Computed values

- PdSnS [P213]: r2SCAN dNN(Pd–S) 2.51 angstrom, dNN(Sn–S) 2.53 angstrom